{"formula": "trigonal PmCsGeBr6", "sg": "P312", "xc": "r²SCAN+rVV10", "nearest-neighbour Ge–Br distance [Å]": 2.80, "nearest-neighbour Pm–Br distance [Å]": 2.87, "nearest-neighbour Cs–Br distance [Å]": 3.55}
{"formula": "tetragonal Os2PrSi2", "sg": "I4/mmm", "xc": "r2SCAN", "ρλ along the worst axis [×10⁻¹⁶ Ω m²]": 17.6}
{"formula": "triclinic Li3AlB2O6", "sg": "P-1", "xc": "r²SCAN shifted to the HSE06 gap", "refractive index at 589 nm for light polarized at 39° to b": 1.54, "real part of the refractive index at 589 nm with the electric field 12° off the a axis": 1.59, "refractive index at 589 nm for light polarized at 53° to b": 1.61}
{"formula": "La12Ru6Bi", "sg": "Im-3", "xc": "r2SCAN", "volume-normalized absorption cross section of a small nanosphere in water (400–700 nm) [μm²/μm³]": 14, "volume-normalized absorption cross section of a small nanosphere in water (700–1350 nm) [μm²/μm³]": 4.2}
{"formula": "monoclinic PbAg4Cl6", "sg": "Cm", "xc": "r²SCAN + spin-orbit coupling", "SOC-induced valence-band spin splitting [meV]": 37, "magnitude of the conduction-band spin splitting [meV]": 16, "SOC-induced spin-splitting parameter α (conduction band) [eV Å]": 0.34}
{"formula": "LiMnCl3", "sg": "R-3", "xc": "r²SCAN+U", "energy offset ΔE to the next same-spin valence band [eV]": 0.00}
{"formula": "Yb2GaAsO6", "sg": "C2/m", "xc": "r2SCAN", "nearest-neighbour As–O distance [Å]": 1.92, "nearest-neighbour Ga–O distance [Å]": 1.98, "nearest-neighbour Yb–O distance [Å]": 2.30}
{"formula": "Y3Ni7Rh2", "sg": "R-3m", "xc": "r2SCAN", "total magnetic moment per atom [μ_B/atom]": 0.24}
{"formula": "orthorhombic RuMgB", "sg": "Fddd", "xc": "r2SCAN", "CIELAB lightness L*": 76, "a* value": 0.00, "b* (CIELAB color)": 2, "C*": 2}
{"formula": "cubic CoMnTiHf", "sg": "F-43m", "xc": "r2SCAN", "ε′(633 nm)": 10, "absorptive part ε_2 of the complex permittivity for 633 nm light": 24}
{"formula": "hexagonal Ga3Pd2IrMg3", "sg": "P-62m", "xc": "r2SCAN", "nearest-neighbour Ir–Ga distance [Å]": 2.58, "nearest-neighbour Pd–Ga distance [Å]": 2.64, "nearest-neighbour Mg–Pd distance [Å]": 2.75}
{"formula": "tetragonal LuSb2O4I", "sg": "P4/mmm", "xc": "r²SCAN shifted to the HSE06 gap + spin-orbit coupling", "theoretical energy difference ΔE (absorption onset minus band gap) [eV]": 0.53, "threshold energy for direct absorption of 10 per micrometer [eV]": 2.60, "linear absorption coefficient (direct transitions, 589 nm) [per μm]": 2.1, "ideal solar cell efficiency for a 0.5 μm thick absorber with direct absorption only [%]": 16.8}
{"formula": "tetragonal MoGaMnO6", "sg": "P42nm", "xc": "r²SCAN+U", "μ_Mn [μ_B]": 2.73, "μ_Mo [μ_B]": 0.57}
{"formula": "monoclinic Sr2ZnB2O6", "sg": "C2/m", "xc": "r2SCAN", "m_h* (∥ b) [mₑ]": 0.61, "hole effective mass m_h* at 15° from [100] [mₑ]": 3.7, "hole eff. mass (15° from ab-plane normal) [mₑ]": 13}
{"formula": "cubic VNaCs2Br6", "sg": "Fm-3m", "xc": "r²SCAN+U+rVV10", "μ_V [μ_B]": 1.85}
{"formula": "tetragonal Zn2AuMg5", "sg": "I4/mcm", "xc": "r2SCAN", "5d orbital population per Au atom (occupied states)": 9.8, "DOS-weighted average of E − E_F over occupied Au 5d states [eV]": -5.09, "3d orbital population per Zn atom (occupied states)": 10, "DOS-weighted average of E − E_F over occupied Zn 3d states [eV]": -7.76}
{"formula": "rhombohedral Al3Pd4Ge", "sg": "R3", "xc": "r2SCAN", "imaginary part of the interband dielectric function at 0.5 eV": 15, "imaginary part of the interband dielectric function at 0.75 eV": 11, "imaginary part of the interband dielectric function at 1 eV": 24, "imaginary part of the interband dielectric function at 1.25 eV": 26, "imaginary part of the interband dielectric function at 1.5 eV": 26, "imaginary part of the interband dielectric function at 2 eV": 29}
{"formula": "monoclinic Be2InO6P", "sg": "C2/c", "xc": "r2SCAN", "electron effective mass along a direction 12° from [001] [mₑ]": 0.54, "electron effective mass along [010] [mₑ]": 0.63, "effective electron mass at 12° to the a* axis [mₑ]": 0.76}
{"formula": "rhombohedral RhYSr3O6", "sg": "R-3c", "xc": "r2SCAN", "shear modulus μ [GPa]": 65.4, "modulus of elasticity in tension [GPa]": 166, "Poisson ratio": 0.27, "calculated density [g/cm^3]": 5.85, "modulus of hydrostatic compression [GPa]": 117, "universal anisotropy": 0.32}
{"formula": "orthorhombic Rh3Ca2P3", "sg": "Pmmn", "xc": "r2SCAN", "atomic volume [Å3/atom]": 16.7}
{"formula": "orthorhombic Hf3Sc13", "sg": "Amm2", "xc": "r2SCAN", "plasma frequency ω_p [eV]": 1.87, "RMS Fermi velocity [×10⁵ m/s]": 2.01, "figure of merit ρ_0λ [×10⁻¹⁶ Ω m²]": 32.2, "smallest principal plasma frequency [eV]": 1.56, "largest principal plasma frequency [eV]": 2.11, "ρ_0λ along the best axis [×10⁻¹⁶ Ω m²]": 25.8}
{"formula": "half-Heusler NiTbSb", "xc": "r2SCAN", "Pugh ratio (K/G)": 1.61, "compressional wave velocity [km/s]": 4.52, "transverse sound velocity [km/s]": 2.63, "average sound velocity [km/s]": 2.92, "θ_Debye [K]": 314, "κ_min [W m⁻¹ K⁻¹]": 0.71}
{"formula": "tetragonal InAu2Ti2", "sg": "P4/mbm", "xc": "r2SCAN", "⟨q_Bader⟩(Ti) [e]": 1.45, "⟨q_Bader⟩(Au) [e]": -1.46, "⟨q_Bader⟩(In) [e]": 0.02}
{"formula": "monoclinic AlCu2Se2S", "sg": "Cc", "xc": "r2SCAN", "electric field gradient V_zz at Al [×10²¹ V/m²]": -1.11, "Al quadrupolar asymmetry parameter η_Q": 0.58, "magnitude of the Al quadrupole coupling constant [MHz]": 3.94, "frequency of the uppermost Al NQR line [MHz]": 1.12, "electric field gradient V_zz at S [×10²¹ V/m²]": 1.57, "S quadrupolar asymmetry parameter η_Q": 0.82}